First-principles data

| formula | symmetry | case | functional | remark | electron-phonon resistivity at 300 K [μΩ-cm] |
|---|---|---|---|---|---|
| Sr5Mg | P4/mmm | on the lattice of Ca5Mg | DFT-r2SCAN | - | 59.9 |
| trigonal W3Ta2Ti | P-3m1, No. 164 | - | DFT-r2SCAN | - | 18.8 |
| monoclinic TaZr2CN | C2, No. 5 | - | DFT-PBEsol | - | 38.4 |
| tetragonal Ir2Ta2La | I4/mmm, No. 139 | - | DFT-r2SCAN | - | 17.5 |
| SrCu2GeP | I4mm | - | DFT-r2SCAN | - | 16.3 |
| tetragonal InRu3Sc4 | P4/mmm, No. 123 | - | DFT-r2SCAN | - | 14.4 |
| hexagonal PtSrSb | P6_3/mmc, No. 194 | - | DFT-r2SCAN | doubtful | 48.2 |
| rhombohedral AuMo2C | R3m, No. 160 | - | DFT-r2SCAN | - | 54.8 |
| tetragonal AlTiLaGe2 | I-4m2, No. 119 | - | DFT-PBEsol | doubtful | 71.9 |
| tetragonal Al4Cu2Rh | I4/mmm, No. 139 | - | DFT-PBEsol | - | 12.9 |
| MoN | P63/mmc | +1.5% uniaxial strain along [0001] | DFT-PBEsol | - | 15.8 |
| SrMgPt2Ga4 | Amm2 | - | DFT-PBEsol | - | 24.0 |
| orthorhombic Mo2AsP | Imm2, No. 44 | - | DFT-r2SCAN | - | 34.4 |
| Pd2Au | Immm | - | DFT-PBEsol | - | 6.9 |
| cubic CuPt7 | Fm-3m, No. 225 | - | DFT-r2SCAN | - | 10.0 |
| tetragonal Zn2TiSb | I-4m2, No. 119 | - | DFT-r2SCAN | - | 27.7 |